Within r2SCAN, Pb2HfTiO6 (space group Pmm2) (remark: without LO-TO splitting) is found to have an ω_max(Γ) of 729 1/cm.
rock-salt HfB (space group Fm-3m) was studied in PBE (remark: without LO-TO splitting), where its ω_max(Γ) equals 448 1/cm.